Calculated properties

orthorhombic Sc2CuRh3Si4 [C222, No. 21]
functional: GGA-PBEsol
average DOS within approximately ±0.4 eV of the Fermi level: 0.444 states/eV per atom
isotropic shear modulus μ (Hill approximation): 73.32 GPa
VRH Young's modulus: 191.8 GPa
highest Gamma-point phonon wavenumber of the calculated cell: 517.0 cm-1
ScRh2Si2–ScCu2Si2 mixing energy (I4/mmm endmembers as reference): 19.01 meV per atom
Poisson's ratio (Hill): 0.308

monoclinic Sc2MnRu2Sn [C2/m, No. 12]
functional: r²SCAN
average DOS within approximately ±0.4 eV of the Fermi level: 0.369 states/eV per atom
spin polarization near EF: -6.03 %
highest Gamma-point phonon wavenumber of the calculated cell: 290.0 cm-1
largest single-site spin moment (m_max): 3.755 μ_B
Sc2Ru3Sn–Sc2Mn3Sn mixing energy (P-3m1 endmembers as reference): -58.08 meV per atom

orthorhombic Y3Au3Ag3Al2Ga [Imm2, No. 44]
functional: HSE03
average DOS within approximately ±0.4 eV of the Fermi level: 0.328 states/eV per atom

Y6AlGaSe4 [C2/m]
functional: HSE
average DOS within approximately ±0.4 eV of the Fermi level: 0.193 states/eV per atom
highest Gamma-point phonon wavenumber of the calculated cell: 307.0 cm-1

EuZn [P4/mmm]
functional: PBEsol+SOC
average DOS within approximately ±0.4 eV of the Fermi level: 2.502 states/eV per atom
largest single-site spin moment (m_max): 6.504 μ_B
largest absolute orbital contribution to an atom's magnetic moment: 0.348 μ_B

Mo6RuAlC4 [P-6m2], on the lattice of Ti6RuAlC4
functional: LAK
average DOS within approximately ±0.4 eV of the Fermi level: 0.639 states/eV per atom

trigonal HfNb2Mo3N6 [P312, No. 149]
functional: HSE
average DOS within approximately ±0.4 eV of the Fermi level: 0.295 states/eV per atom

orthorhombic BaTeSeS [Pmm2, No. 25]
functional: GGA-PBEsol
average DOS within approximately ±0.4 eV of the Fermi level: 0.188 states/eV per atom
highest Gamma-point phonon wavenumber of the calculated cell: 225.8 cm-1

monoclinic Ca2Os2Si2C [C2/m, No. 12]
functional: GGA-PBEsol
average DOS within approximately ±0.4 eV of the Fermi level: 0.368 states/eV per atom
isotropic shear modulus μ (Hill approximation): 64.83 GPa
VRH Young's modulus: 162.7 GPa
highest Gamma-point phonon wavenumber of the calculated cell: 932.1 cm-1
Poisson's ratio (Hill): 0.255
longitudinal sound velocity vl (polycrystalline): 5.175 km/s

orthorhombic Hf2TiCoV4Ge4 [Amm2, No. 38], at 5 GPa
functional: r²SCAN
average DOS within approximately ±0.4 eV of the Fermi level: 0.657 states/eV per atom

monoclinic CrCo2 [C2/m, No. 12], on the lattice of CrRh2
functional: GGA-PBEsol
average DOS within approximately ±0.4 eV of the Fermi level: 1.544 states/eV per atom
spin polarization near EF: -38.03 %
highest Gamma-point phonon wavenumber of the calculated cell: 173.5 cm-1

Ti2SSe3 [C2/m]
functional: DFT-LDA
average DOS within approximately ±0.4 eV of the Fermi level: 0.378 states/eV per atom

trigonal HfMn2Pt9 [P-3m1, No. 164]
functional: r²SCAN
average DOS within approximately ±0.4 eV of the Fermi level: 0.639 states/eV per atom
spin polarization near EF: 15.53 %
isotropic shear modulus μ (Hill approximation): 94.66 GPa
VRH Young's modulus: 250.2 GPa
elastic modulus C11: 374.1 GPa
elastic modulus C12: 173.1 GPa

Zr2NiAl8 [P4/mmm]
functional: optPBE-vdW
average DOS within approximately ±0.4 eV of the Fermi level: 0.394 states/eV per atom

orthorhombic MnMo2Al3 [Cmmm, No. 65]
functional: GGA-PBEsol
remark: not the ground state
average DOS within approximately ±0.4 eV of the Fermi level: 0.762 states/eV per atom
isotropic shear modulus μ (Hill approximation): 71.54 GPa
VRH Young's modulus: 187.6 GPa
highest Gamma-point phonon wavenumber of the calculated cell: 365.9 cm-1
largest single-site spin moment (m_max): 1.993 μ_B
Poisson's ratio (Hill): 0.311

monoclinic Mg2Rh [C2/m, No. 12]
functional: r2SCAN+rVV10
average DOS within approximately ±0.4 eV of the Fermi level: 0.315 states/eV per atom

orthorhombic W3Ta8Mo [Immm, No. 71], at 8 GPa
functional: r2SCAN+SOC
average DOS within approximately ±0.4 eV of the Fermi level: 0.903 states/eV per atom

MnPt [Pmma]
functional: PBEsol+SOC
average DOS within approximately ±0.4 eV of the Fermi level: 0.609 states/eV per atom
largest single-site spin moment (m_max): 3.587 μ_B
largest absolute orbital contribution to an atom's magnetic moment: 0.038 μ_B
lab value: MnPt (P4/mmm): ordered moment = 4.3 μB (for Mn, neutron diffraction)

tetragonal BaZn3Ga [I4mm, No. 107]
functional: OFR2
average DOS within approximately ±0.4 eV of the Fermi level: 0.549 states/eV per atom

cubic W2ZnO4 [Fd-3m, No. 227], -2.25% biaxial strain in the (111) plane, other dimensions held
functional: GGA-PBEsol
average DOS within approximately ±0.4 eV of the Fermi level: 0.360 states/eV per atom
average of the two in-plane principal stresses (tension taken as positive): -12.60 GPa

orthorhombic WCuIrRh [F222, No. 22]
functional: MS2
average DOS within approximately ±0.4 eV of the Fermi level: 0.457 states/eV per atom

orthorhombic TaNiCo2Cu2 [Imm2, No. 44]
functional: r²SCAN
average DOS within approximately ±0.4 eV of the Fermi level: 0.787 states/eV per atom
spin polarization near EF: -37.77 %
highest Gamma-point phonon wavenumber of the calculated cell: 423.7 cm-1
largest single-site spin moment (m_max): 1.457 μ_B
TaNiCu4–TaNiCo4 mixing energy (F-43m endmembers as reference): 67.03 meV per atom

monoclinic Fe3Co2Pd [P2/m, No. 10]
functional: r²SCAN
remark: doubtful: it relaxed to a cell whose proportions differ from the given one's by over 8%
average DOS within approximately ±0.4 eV of the Fermi level: 0.734 states/eV per atom
spin polarization near EF: -64.47 %
highest Gamma-point phonon wavenumber of the calculated cell: 296.1 cm-1
largest single-site spin moment (m_max): 3.210 μ_B

monoclinic Sc2PS [C2/m, No. 12]
functional: GGA-PBEsol
average DOS within approximately ±0.4 eV of the Fermi level: 0.369 states/eV per atom
highest Gamma-point phonon wavenumber of the calculated cell: 361.8 cm-1

triclinic In2Ga4AsN3Sb2 [P1, No. 1]
functional: GGA-PBEsol
remark: doubtful: it relaxed to a cell whose proportions differ from the given one's by over 8%
average DOS within approximately ±0.4 eV of the Fermi level: 0.151 states/eV per atom
InGa2As2Sb–InGa2N2Sb mixing energy (Cm endmembers as reference): 21.69 meV per atom

ZrAgGa [Amm2]
functional: r2SCAN+SOC
average DOS within approximately ±0.4 eV of the Fermi level: 0.572 states/eV per atom

orthorhombic Sr2Mg2PdPtSi4 [C222, No. 21]
functional: r²SCAN
average DOS within approximately ±0.4 eV of the Fermi level: 0.330 states/eV per atom
highest Gamma-point phonon wavenumber of the calculated cell: 392.7 cm-1
SrMgPdSi2–SrMgPtSi2 mixing energy (I-4m2 endmembers as reference): -1.549 meV per atom

cubic vanadium [Pm-3n, No. 223]
functional: r²SCAN
average DOS within approximately ±0.4 eV of the Fermi level: 1.274 states/eV per atom
highest Gamma-point phonon wavenumber of the calculated cell: 333.0 cm-1

cubic Mg4Co3PtSb4 [P-43m, No. 215]
functional: r2SCAN+rVV10
average DOS within approximately ±0.4 eV of the Fermi level: 0.734 states/eV per atom

Rb2KPdF6 [I4/m]
functional: DFT-LDA
average DOS within approximately ±0.4 eV of the Fermi level: 0.324 states/eV per atom

rhombohedral Hf2TaV3N6 [R32, No. 155]
functional: AM05
average DOS within approximately ±0.4 eV of the Fermi level: 0.440 states/eV per atom

orthorhombic W10CuAg [Immm, No. 71]
functional: OFR2
average DOS within approximately ±0.4 eV of the Fermi level: 0.834 states/eV per atom